When the etch step *HfF4 + *O + HF(g) + H2O(g) → *HfF4-F + *O-H + H2O(g) (HF splitting its H-F bond over HfF4 and O, with H2O as the proton's relay) on fluorinated monoclinic HfO2(-111), with 18.3 F per nm² (at a site where one Hf atom starts bonded to O at 1.96, O at 1.98, O at 2.22, F at 2.01, F at 2.05, F at 2.14, F at 2.34 Å, 1.31 nm² cell) is calculated with HSE06-D3(BJ)//r2SCAN+rVV10 (remark: not checked against measurements; an adsorbed atom ends beneath the surface; other bonds change too; the surface is metastable, as it has a lower form), the most favorable ΔE_r among the sites examined, with reactants and products both at infinite separation is -0.08 eV. We ran RPBE//rev-vdW-DF2 on the reaction CH2NH* → CHNH* + H* on Al-terminated NiAl(100) (remark: not checked against measurements) and found that its energy change of the surface reaction, each species adsorbed on its own is -0.18 eV. We ran ωB97M-V//r2SCAN+rVV10 on the reaction O-H* + O-AlMe(OiPr)* → (O)2Al(OiPr)* + CH4 (later ligand exchange; following O-H* + AlMe2(OiPr) → O-AlMe(OiPr)* + CH4; the grafted Al is bonded to one O and one OH of the surface) on hydroxylated hexagonal La2O3(0001), with 10.0 OH per nm² (1.20 nm² cell) (remark: not checked against measurements; may be largely strain) and found that its reaction energy to the separated products is 0.15 eV, its energy change of reaction up to the adsorbed products is -0.05 eV and its product desorption energy is 0.20 eV. We ran r2SCAN+rVV10 on the etch step *GeF + HCl(g) → *GeF-Cl + H (on 1 O) (HCl splitting its H-Cl bond) on rutile GeO₂(110) covered by 5.6 terminal F and 5.6 bridging F atoms per nm² (1.07 nm² surface cell) (remark: not checked against measurements; other bonds change too; sensitive to the slab's thickness) and found that its E_rxn (product minus isolated reactants) is 1.53 eV. We ran rev-vdW-DF2 on Cl atom transfer from adsorbed SiClI₂ to the Si-terminated Mo₅Si₃(110) surface, leaving SiI₂* (remark: not checked against measurements) and found that its energy change of the surface reaction, each species adsorbed on its own is -0.68 eV. We ran PBE0-D3(BJ) on r2SCAN+rVV10 geometries on the reaction Ge-Se + HCl → Ge-Cl + H-Se of one molecule with one Ge-Se bond in amorphous GeSe (at one 2.4 Å bond picked as typical, with the attacked Ge bonded to 2 Se and 2 Ge, and the leaving Se to 2 Ge at an angle of 96° to the bond) (remark: the same calculation in r2SCAN+rVV10 missed its lab check on reaction energies; a learned potential made the glass; the attacked bond doesn't fully break) and found that its overall reaction energy from the free gas molecule and guest-free glass to the product (negative if downhill) is 1.22 eV. When the etch step COF2(g) → COF (on 1 As) + F (on 1 In) (COF2 breaking its C-F bond) on bare (110) surface of In₀.₅Ga₀.₅As (1.46 nm² surface cell) is calculated with rev-vdW-DF2//r2SCAN+rVV10 (remark: not checked against measurements; the alloy is an ordered stand-in), the E_rxn (product minus isolated reactants) is -0.80 eV. When the reaction CH3CH2CH2CH* → CH3CH2CH2C* + H* on Ir(100) is calculated with r2SCAN+rVV10//rev-vdW-DF2 (remark: not checked against measurements), the energy change of the surface reaction, each species adsorbed on its own is -0.97 eV.